At the r2SCAN level, gold indium bismuth antimonide (Au2In2BiSb) (space group #160) shows a volumetric mass density of 10.22 g/cm^3, an average nearest-neighbor distance ⟨dNN⟩ of 2.880 Å, a lattice constant a of 4.621 Å, a c lattice constant of 25.15 Å and a mean bond length between the Bi site and its 4 nearest neighbours of 3.036 Å.